Computed values

Calculations on Fe3 Rh4 Si1 (space group I4/mmm) with r2SCAN yield a formation enthalpy of -0.4 eV atom⁻¹.

Calculations on NaNbF5 (space group C2/c) with r2SCAN yield a formation enthalpy of -3.2 eV atom⁻¹.